Computed values

BN in F-43m, Fe on B's site, in its lowest form at each charge
functional: DFT-HSE06
remark: not checked against measurements
isotropic elastic dipole in charge state +1 with the Fermi level at the VBM (positive for lattice expansion): 19.0 eV

nickel in Fm$\bar{3}$m, substitutional rhenium impurity (ReNi)
functional: RPBE
remark: this method missed its lab check
isotropic elastic dipole (positive for lattice expansion): 4.4 eV

diamond cubic silicon in Fd$\bar{3}$m, substitutional molybdenum impurity (MoSi), in its lowest form at each charge
functional: DFT-HSE06
one third of the trace of the isotropic elastic dipole tensor, Tr(P)/3, in the 0 charge state (positive if the defect expands the lattice): 3.7 eV

3C-silicon carbide, sodium in an interstitial position (Na$_{\mathrm{i}}$), in the lowest form on its migration path
functional: DFT-HSE06
remark: not checked against measurements
isotropic elastic dipole in charge state +1 with the Fermi level at the VBM (positive for lattice expansion): 20.5 eV

face-centered cubic gold, substitutional lithium impurity (LiAu)
functional: DFT-r2SCAN
remark: the same calculation in PBEsol missed its lab check
isotropic elastic dipole (positive for lattice expansion): -3.7 eV

B2 nickel monoaluminide, titanium-on-nickel substitution (TiNi)
functional: RPBE
remark: not checked against measurements
isotropic elastic dipole (positive for lattice expansion): 9.2 eV

B2 ruthenium aluminide, indium-on-aluminum substitution (InAl)
functional: DFT-r2SCAN
remark: not checked against measurements
isotropic elastic dipole (positive for lattice expansion): 9.4 eV

fcc copper, substitutional chromium impurity (CrCu)
functional: DFT-PBEsol
remark: this method missed its lab check
isotropic elastic dipole (positive for lattice expansion): 2.9 eV

rock-salt ZrN in Fm-3m, vanadium (V, which isn't a vacancy) on Zr's site
functional: DFT-r2SCAN
remark: not checked against measurements
isotropic elastic dipole (positive for lattice expansion): -6.6 eV

fcc Ir in Fm-3m, Al on Ir's site
functional: DFT-PBEsol
remark: this method missed its lab check
isotropic elastic dipole (positive for lattice expansion): -1.3 eV

C in Fd-3m, interstitial Be, in the lowest form on its migration path
functional: DFT-r2SCAN
remark: this method missed its lab check
isotropic elastic dipole in charge state +2 with the Fermi level at the VBM (positive for lattice expansion): 17.9 eV

rocksalt titanium nitride, hafnium-on-titanium substitution (HfTi)
functional: DFT-PBEsol
remark: not checked against measurements
isotropic elastic dipole (positive for lattice expansion): 9.3 eV

zincblende Si$_{0.5}$Ge$_{0.5}$ in F$\bar{4}$3m, tin-on-germanium substitution (SnGe), an ordered alloy, in its lowest form at each charge
functional: DD-r²SCAN
remark: the same atoms are lower as another defect; not checked against measurements
one third of the trace of the isotropic elastic dipole tensor, Tr(P)/3, in the 0 charge state (positive if the defect expands the lattice): 5.8 eV

B1 titanium carbide, chromium-on-titanium substitution (CrTi)
functional: DFT-r2SCAN
remark: not checked against measurements
isotropic elastic dipole (positive for lattice expansion): -4.5 eV

cubic calcium fluoride, lanthanum-on-calcium substitution (LaCa), in its lowest form at each charge
functional: DD-r²SCAN
remark: not checked against measurements
isotropic elastic dipole in charge state +1 with the Fermi level at the VBM (positive for lattice expansion): 6.2 eV

Mo in Im-3m, Nb on Mo's site
functional: DFT-r2SCAN
remark: the same calculation in PBEsol missed its lab check
isotropic elastic dipole (positive for lattice expansion): 3.5 eV

W in Im-3m, Co on W's site
functional: RPBE
remark: the same calculation in PBEsol missed its lab check
isotropic elastic dipole (positive for lattice expansion): -6.5 eV

face-centered cubic platinum, substitutional scandium impurity (ScPt)
functional: RPBE
remark: the same calculation in PBEsol missed its lab check
isotropic elastic dipole (positive for lattice expansion): 3.3 eV

diamond-cubic germanium in Fd$\bar{3}$m, substitutional manganese impurity (MnGe), in its lowest form at each charge
functional: DFT-r2SCAN
isotropic elastic dipole in charge state -2 with the Fermi level at the VBM (positive for lattice expansion): 3.1 eV

MgO in Fm-3m, Tc on Mg's site, in its lowest form at each charge
functional: DFT-HSE06
remark: the supercell may bias an open shell's anisotropy; not checked against measurements
isotropic elastic dipole in charge state +2 with the Fermi level at the VBM (positive for lattice expansion): 5.3 eV

zincblende indium phosphide, chlorine-on-phosphorus substitution (ClP), in its lowest form at each charge
functional: DFT-HSE06
isotropic elastic dipole in charge state +2 with the Fermi level at the VBM (positive for lattice expansion): 6.8 eV

rocksalt tantalum carbide, yttrium-on-tantalum substitution (YTa)
functional: DFT-r2SCAN
remark: not checked against measurements
isotropic elastic dipole (positive for lattice expansion): 14.3 eV

CaF2-type cobalt disilicide, silver-on-cobalt substitution (AgCo)
functional: DFT-r2SCAN
remark: not checked against measurements
isotropic elastic dipole (positive for lattice expansion): 14.4 eV

cubic gallium arsenide, zinc in an interstitial position (Zn$_{\mathrm{i}}$), in the lowest form on its migration path
functional: DFT-PBEsol
remark: the same calculation in r2SCAN missed its lab check
isotropic elastic dipole in charge state +2 with the Fermi level at the VBM (positive for lattice expansion): 8.1 eV